triclinic Ba4ZrN4 (P-1) by r²SCAN -> ρ_calc 5.69 g/cm3, energy relative to the most stable decomposition products 20 meV/atom, cohesive energy 4.67 eV atom⁻¹
Mo2O4(P2O7) (Pnma) by r²SCAN -> ρ_calc 3.36 g/cm3, energy relative to the most stable decomposition products 17 meV/atom, cohesive energy 5.46 eV atom⁻¹
orthorhombic RbAs (P212121) by r²SCAN -> ρ_calc 3.81 g/cm3, energy relative to the most stable decomposition products -18 meV/atom, cohesive energy 2.38 eV atom⁻¹
orthorhombic BaZnOTe (Cmcm) by r2SCAN+rVV10 -> ρ_calc 6.21 g/cm3, energy relative to the most stable decomposition products 72 meV/atom, cohesive energy 4.13 eV atom⁻¹